First-principles data

We ran DFT-r2SCAN on V3Co3Ga2 (space group Pn-3m) and found that its average partial charge on vanadium by Bader partitioning is 0.77 e, its average partial charge on cobalt by Bader partitioning is -0.63 e and its average partial charge on gallium by Bader partitioning is -0.22 e.

When NbV3C2 (space group Imma) is calculated with DFT-r2SCAN, the average partial charge on niobium by Bader partitioning is 1.01 e, the average partial charge on vanadium by Bader partitioning is 1.02 e and the average partial charge on carbon by Bader partitioning is -2.04 e.

When La6RhCl11 (space group C2/m) is calculated with r2SCAN+rVV10, the average partial charge on lanthanum by Bader partitioning is 1.77 e, the average partial charge on rhodium by Bader partitioning is -2.21 e and the average partial charge on chlorine by Bader partitioning is -0.76 e.

We ran r2SCAN+rVV10 on CsRbBi (space group R3m) and found that its average partial charge on cesium by Bader partitioning is 0.62 e, its average partial charge on rubidium by Bader partitioning is 0.70 e and its average partial charge on bismuth by Bader partitioning is -1.33 e.

We ran DFT-r2SCAN on VGe (space group P213) and found that its average partial charge on vanadium by Bader partitioning is 0.85 e and its average partial charge on germanium by Bader partitioning is -0.85 e.

When Ni2BiAs (space group Pbcm) is calculated with DFT-r2SCAN, the average partial charge on nickel by Bader partitioning is 0.01 e, the average partial charge on bismuth by Bader partitioning is 0.24 e and the average partial charge on arsenic by Bader partitioning is -0.25 e.

We ran r2SCAN+rVV10 on C14H12Br4 (space group P-1) and found that its average partial charge on carbon by Bader partitioning is -0.02 e, its average partial charge on hydrogen by Bader partitioning is 0.08 e and its average partial charge on bromine by Bader partitioning is -0.19 e.

We ran r2SCAN+U on MnSO4 (space group Pmn21) and found that its average partial charge on manganese by Bader partitioning is 1.64 e, its average partial charge on sulfur by Bader partitioning is 4.09 e and its average partial charge on oxygen by Bader partitioning is -1.43 e.

When KBiCd2F8 (space group Pmmm) is calculated with DFT-r2SCAN, the average partial charge on potassium by Bader partitioning is 0.88 e, the average partial charge on bismuth by Bader partitioning is 2.27 e, the average partial charge on cadmium by Bader partitioning is 1.53 e and the average partial charge on fluorine by Bader partitioning is -0.78 e.

We ran DFT-r2SCAN on LiBiBO3 (space group P-1) and found that its average partial charge on lithium by Bader partitioning is 0.90 e, its average partial charge on bismuth by Bader partitioning is 1.30 e, its average partial charge on boron by Bader partitioning is 2.40 e and its average partial charge on oxygen by Bader partitioning is -1.54 e.

When Ca11Re4O24 (space group I41) is calculated with DFT-r2SCAN, the average partial charge on calcium by Bader partitioning is 1.61 e, the average partial charge on rhenium by Bader partitioning is 2.97 e and the average partial charge on oxygen by Bader partitioning is -1.23 e.

We ran DFT-r2SCAN on RbK2GeF8 (space group P2/m) and found that its average partial charge on rubidium by Bader partitioning is 0.93 e, its average partial charge on potassium by Bader partitioning is 0.91 e, its average partial charge on germanium by Bader partitioning is 2.78 e and its average partial charge on fluorine by Bader partitioning is -0.69 e.

When Na6PdAu2 (space group R-3m) is calculated with DFT-r2SCAN, the average partial charge on sodium by Bader partitioning is 0.74 e, the average partial charge on palladium by Bader partitioning is -1.18 e and the average partial charge on gold by Bader partitioning is -1.64 e.

When Sr2FeNbO6 (space group P21/c) is calculated with r2SCAN+U, the average partial charge on strontium by Bader partitioning is 1.63 e, the average partial charge on iron by Bader partitioning is 1.95 e, the average partial charge on niobium by Bader partitioning is 2.83 e and the average partial charge on oxygen by Bader partitioning is -1.34 e.

When BaSn5 (space group Immm) is calculated with DFT-r2SCAN, the average partial charge on barium by Bader partitioning is 1.22 e and the average partial charge on tin by Bader partitioning is -0.24 e.

When C15H17ClN2O (space group P-1) is calculated with r2SCAN+rVV10, the average partial charge on carbon by Bader partitioning is 0.11 e, the average partial charge on hydrogen by Bader partitioning is 0.18 e, the average partial charge on oxygen by Bader partitioning is -1.23 e, the average partial charge on nitrogen by Bader partitioning is -1.35 e and the average partial charge on chlorine by Bader partitioning is -0.77 e.